DFT results

S replacing Al at the coincidence interface between NiAl(110) and Ru(0001), 0.93 nm² of interface per solute atom, supercell with 8:15 surface cells, rotation angle 30°, in-plane strains in Ru of -0.2% and -2.2% by r2SCAN meta-GGA (remark: this method missed its lab check; an idealized interface, with no sites tried inside the Ru; the conductor would break within itself first) -> effect of solute on work of separation, per solute atom, Rice-Wang (positive = cohesion-enhancing, negative = embrittling), Ru-side fracture surface carrying the solute -1.77 eV, change in work of separation per unit area (solute on the Ru fracture surface) -0.31 J/m^2
Ag at the Cu(111)/Al-terminated wurtzite AlN(0001) coincidence interface, A = 0.72 nm² per solute, coincidence lattice of 13:9 surface meshes, azimuthal rotation 13.9°, AlN strained by -2.2% and -2.2% by GGA-PBEsol (remark: the same calculation in r2SCAN missed its lab check; an idealized interface, with no sites tried inside the AlN; the conductor would break within itself first) -> effect of solute on work of separation, per solute atom, Rice-Wang (positive = cohesion-enhancing, negative = embrittling), Cu-side fracture surface carrying the solute -0.28 eV
W on the Ni site at the (110) twin boundary in MnP-type NiSi, 1 solute atom per 0.68 nm² by r2SCAN meta-GGA (remark: not checked against measurements; the fracture surfaces are metastable) -> Δ(2γ_int) per solute atom in the Rice-Wang model, solute at its most stable site on either fracture surface (negative = embrittling) 0.02 eV, change in ideal work of separation per area, solute in its most stable free-surface site on either side 0.00 J/m^2, segregation energy at the free surface for the solute in its preferred site on either fracture surface, zero at a substitutional site in bulk NiSi (negative = segregates) -0.39 eV
interstitial nitrogen at the (112)/[1-10] symmetric tilt boundary in MoSi2 (C11b structure), 1 solute atom per 0.82 nm² by r2SCAN meta-GGA (remark: not checked against measurements) -> Δ(2γ_int) per solute atom in the Rice-Wang model, solute at its most stable site on either fracture surface (negative = embrittling) -1.76 eV, change in ideal work of separation per area, solute in its most stable free-surface site on either side -0.34 J/m^2, free-surface segregation energy ΔE_seg^FS in MoSi2, relative to the solute on an interstitial bulk site, for the most stable site on either fracture surface (negative = segregation favored) -3.34 eV
Mg-for-Ru substitution at the Σ5 (310)[001] symmetric tilt grain boundary in RuAl of CsCl type, 1 solute atom per 0.84 nm² by RPBE (remark: not checked against measurements) -> Δ(2γ_int) per solute atom in the Rice-Wang model, solute at its most stable site on either fracture surface (negative = embrittling) -1.12 eV
Cl substituting for Al at the (211) twin boundary in θ-CuAl2, one solute atom per 0.74 nm² by RPBE (remark: not checked against measurements) -> free-surface minus interface segregation energy per solute atom (Rice-Wang, negative = embrittling), with the solute at its as-cleaved surface site -1.70 eV
Cu at the Mo(001)/TiN(001) coincidence interface, A = 0.79 nm² per solute, coincidence lattice of 8:9 surface meshes, azimuthal rotation 45°, TiN strained by -0.7% and -0.7% by GGA-PBEsol (remark: the same calculation in r2SCAN missed its lab check; an idealized interface, with no sites tried inside the TiN) -> Rice-Wang change in work of separation per solute atom, solute on the TiN fracture surface (negative if embrittling) 3.46 eV
interstitial C at the coincidence interface of tetragonal MoSi2(110) with TiN(001), A = 1.06 nm² per solute, coincidence lattice of 6:12 surface meshes, azimuthal rotation 1.7°, TiN strained by 2.7% and -3.8% by GGA-PBEsol (remark: the same calculation in r2SCAN missed its lab check; an idealized interface, with no sites tried inside the TiN) -> Rice-Wang change in work of separation per solute atom, solute on the TiN fracture surface (negative if embrittling) 1.40 eV
H at the Cu(111)/Ta-terminated rock-salt TaN(111) coincidence interface, A = 0.72 nm² per solute, coincidence lattice of 13:9 surface meshes, azimuthal rotation 13.9°, TaN strained by -2.3% and -2.3% by r2SCAN meta-GGA (remark: this method missed its lab check; an idealized interface, with no sites tried inside the TaN; the partner has distorted; the conductor would break within itself first) -> effect of solute on work of separation, per solute atom, Rice-Wang (positive = cohesion-enhancing, negative = embrittling), Cu-side fracture surface carrying the solute -0.15 eV, change in work of separation per unit area (solute on the Cu fracture surface) -0.03 J/m^2
B at the Rh(111)/TiN(111) coincidence interface with Ti-terminated TiN, A = 1.00 nm² per solute, coincidence lattice of 16:13 surface meshes, azimuthal rotation 13.9°, TiN strained by -0.4% and -0.4% by r2SCAN meta-GGA (remark: this method missed its lab check; an idealized interface, with no sites tried inside the TiN; the conductor would break within itself first) -> Rice-Wang change in work of separation per solute atom, solute on the TiN fracture surface (negative if embrittling) 1.22 eV, areal change in work of separation caused by the solute (negative if embrittling), solute on the TiN fracture surface 0.20 J/m^2
Ti at the Σ7 symmetric tilt grain boundary with [0001] tilt axis and (21-30) boundary plane in hcp Ru, 1 solute atom per 0.61 nm² by r2SCAN meta-GGA (remark: only its sign was checked against measurements; the host has moments that may be an artifact) -> Δ(2γ_int) per solute atom in the Rice-Wang model, solute at its most stable site on either fracture surface (negative = embrittling) 0.05 eV, change in ideal work of separation per area, solute in its most stable free-surface site on either side 0.01 J/m^2
interstitial O at the coincidence interface of Al3Sc(111) with N-terminated WC-type TaN(0001), A = 0.87 nm² per solute, coincidence lattice of 1:4 surface meshes, azimuthal rotation 0°, TaN strained by -1.6% and -1.6% by GGA-PBEsol (remark: the same calculation in r2SCAN missed its lab check; an idealized interface, with no sites tried inside the TaN; the fracture surfaces are metastable; the conductor would break within itself first) -> Rice-Wang change in work of separation per solute atom, solute on the TaN fracture surface (negative if embrittling) 0.89 eV
S substituting for Si at the coincidence interface of tetragonal WSi2(110) with N-terminated TiN(111), A = 0.71 nm² per solute, coincidence lattice of 4:9 surface meshes, azimuthal rotation 0.2°, TiN strained by 1.2% and 0.4% by GGA-PBEsol (remark: the same calculation in r2SCAN missed its lab check; an idealized interface, with no sites tried inside the TiN; the fracture surfaces are metastable) -> Rice-Wang change in work of separation per solute atom, solute on the WSi2 fracture surface (negative if embrittling) -2.44 eV
N solute at the coincidence interface between Ru(0001) and Ti(0001), 1.01 nm² of interface per solute atom, supercell with 16:13 surface cells, rotation angle 13.9°, in-plane strains in Ti of 2.2% and 2.2% by r2SCAN meta-GGA (remark: this method missed its lab check; an idealized interface, with no sites tried inside the Ti; the conductor would break within itself first) -> effect of solute on work of separation, per solute atom, Rice-Wang (positive = cohesion-enhancing, negative = embrittling), Ti-side fracture surface carrying the solute -1.12 eV, change in work of separation per unit area (solute on the Ti fracture surface) -0.18 J/m^2
boron incorporated interstitially at the coincidence phase boundary between (110)-oriented tetragonal MoSi2 and Si-terminated, (111)-oriented cubic (3C) SiC, A = 0.71 nm² per solute, coincidence lattice of 4:9 surface meshes, azimuthal rotation 0.1°, SiC strained by -2% and -2.3% by RPBE (remark: the same calculation in r2SCAN missed its lab check; an idealized interface, with no sites tried inside the SiC; a lower, rearranged form isn't counted; includes a transfer of charge that parted faces wouldn't have) -> Rice-Wang change in work of separation per solute atom, solute on the SiC fracture surface (negative if embrittling) -1.46 eV
N segregant at the Ta-terminated Mo(110)/WC-type TaN(0001) coincidence interface, A = 1.05 nm² per solute, coincidence lattice of 15:14 surface meshes, azimuthal rotation 0.4°, TaN strained by 1.4% and -0.7% by r2SCAN meta-GGA (remark: this method missed its lab check; an idealized interface, with no sites tried inside the TaN; the host has moments that may be an artifact) -> effect of solute on work of separation, per solute atom, Rice-Wang (positive = cohesion-enhancing, negative = embrittling), Mo-side fracture surface carrying the solute -0.12 eV, change in work of separation per unit area (solute on the Mo fracture surface) -0.02 J/m^2
N interstitial at the coincidence-site-lattice interface between B20 CoSi(001) and Ti-terminated TiN(111), A = 1.15 nm² per solute, coincidence lattice of 6:15 surface meshes, azimuthal rotation 0°, TiN strained by 1.5% and -2.4% by r2SCAN meta-GGA (remark: this method missed its lab check; an idealized interface, with no sites tried inside the TiN; the host has moments that may be an artifact; the interface was relaxed in a higher electronic state; the conductor would break within itself first) -> Rice-Wang change in work of separation per solute atom, solute on the TiN fracture surface (negative if embrittling) -1.84 eV, areal change in work of separation caused by the solute (negative if embrittling), solute on the TiN fracture surface -0.26 J/m^2
Cu at the Mo(110)/β-Si3N4(0001) coincidence interface, A = 1.05 nm² per solute, coincidence lattice of 15:2 surface meshes, azimuthal rotation 19.5°, Si3N4 strained by 3.6% and 1.5% by r2SCAN meta-GGA (remark: this method missed its lab check; an idealized interface, with no sites tried inside the Si3N4; the fracture surfaces are metastable; may not be fully relaxed) -> effect of solute on work of separation, per solute atom, Rice-Wang (positive = cohesion-enhancing, negative = embrittling), Mo-side fracture surface carrying the solute 0.42 eV, change in work of separation per unit area (solute on the Mo fracture surface) 0.06 J/m^2
O interstitial at the coincidence-site-lattice interface between RuAl(110) and Si-terminated 3C-SiC(111), A = 1.64 nm² per solute, coincidence lattice of 13:20 surface meshes, azimuthal rotation 16.1°, SiC strained by 0.8% and -1.3% by GGA-PBEsol (remark: the same calculation in r2SCAN missed its lab check; an idealized interface, with no sites tried inside the SiC) -> Rice-Wang change in work of separation per solute atom, solute on the RuAl fracture surface (negative if embrittling) -0.01 eV
Si solute at the fcc Rh Σ5 (001) twist grain boundary, 1 solute atom per 0.72 nm² by r2SCAN meta-GGA (remark: only its sign was checked against measurements) -> Δ(2γ_int) per solute atom in the Rice-Wang model, solute at its most stable site on either fracture surface (negative = embrittling) -0.19 eV, change in ideal work of separation per area, solute in its most stable free-surface site on either side -0.04 J/m^2
Ag_Si at the (011) twin boundary in C54 TiSi2, solute coverage of one atom per 1.13 nm², a < b < c setting by r2SCAN meta-GGA (remark: not checked against measurements; the fracture surfaces are metastable) -> Δ(2γ_int) per solute atom in the Rice-Wang model, solute at its most stable site on either fracture surface (negative = embrittling) -1.77 eV, change in ideal work of separation per area, solute in its most stable free-surface site on either side -0.25 J/m^2, segregation energy at the free surface for the solute in its preferred site on either fracture surface, zero at a substitutional site in bulk TiSi2 (negative = segregates) -2.15 eV
Ti impurity in the bcc-Mo Σ3(110) twist GB, 1 solute atom per 0.84 nm² by GGA-PBEsol (remark: only its sign in r2SCAN was checked against measurements) -> Δ(2γ_int) per solute atom in the Rice-Wang model, solute at its most stable site on either fracture surface (negative = embrittling) -0.22 eV
Si substituting for Al at the coincidence interface of RuAl(110) with N-terminated TiN(111), one solute atom per 1.64 nm², matched at 13:21 surface cells, rotated by 11.3°, TiN strained by 1.7% and -1.2% by GGA-PBEsol (remark: the same calculation in r2SCAN missed its lab check; an idealized interface, with no sites tried inside the TiN) -> Rice-Wang change in work of separation per solute atom, solute on the RuAl fracture surface (negative if embrittling) -0.06 eV
interstitial nitrogen at the (112)/[1-10] symmetric tilt boundary in WSi2 (C11b structure), 1 solute atom per 0.82 nm² by r2SCAN meta-GGA (remark: not checked against measurements) -> Δ(2γ_int) per solute atom in the Rice-Wang model, solute at its most stable site on either fracture surface (negative = embrittling) -2.05 eV, change in ideal work of separation per area, solute in its most stable free-surface site on either side -0.40 J/m^2, free-surface segregation energy ΔE_seg^FS in WSi2, relative to the solute on an interstitial bulk site, for the most stable site on either fracture surface (negative = segregation favored) -3.59 eV